monoclinic Al3Pu(BO3)4 (C2, monoclinic) by r2SCAN => energy above the convex hull 0.0 meV per atom, atomisation energy per atom 6.66 eV atom⁻¹, mass per unit volume 5.05 g/cm³, heat of formation with spin-orbit effects included -3.010 eV atom⁻¹
tetragonal MoPt3Zn2 (P4/mmm, tetragonal) by r2SCAN => ratio of absorption cross-section to particle volume for a small sphere suspended in water at wavelengths of 400 to 700 nm 14 μm²/μm³, ratio of absorption cross-section to particle volume for a small sphere suspended in water at wavelengths of 700 to 1350 nm 4.2 μm²/μm³
trigonal Hf3TaAl2C2 (P3m1, trigonal) by r2SCAN => occupation n_2p per C atom 3.3, occupied C 2p band centre relative to EF -3.82 eV
β-KrF2 (P42/mnm) by r²SCAN+rVV10 => energy above the convex hull 19 meV per atom, atomisation energy per atom 0.73 eV atom⁻¹, mass per unit volume 3.51 g/cm³; vs measured: KrF2 (solid): density = 3.24 g/cm³ (tetragonal, calculated from lattice constants, X-ray)